Calculated properties

Task: estimate the r2SCAN+D3(BJ) result for tetragonal CFN (I4mm, tetragonal).
Answer: mean nearest-neighbor separation 1.187 Å and mean first-shell distance at the F site 1.248 Å

Task: estimate the r2SCAN+D3(BJ) result for Sn2S3Se (Cm).
Answer: calculated band gap Eg 1.41 eV